Crystal & Functional & Surface free energy [J/m^2] & Clearing threshold in Δμ [eV] & Distance to the nearest phase boundary [eV] & ΔE (segregation) [eV] \\
\hline
Ge-containing Si(001) at +2% strain in equilibrium with a reservoir of Sb at Δμ = −0.65 eV & LDA & 1.10 & -0.942 & 0.28 & -0.0576 \\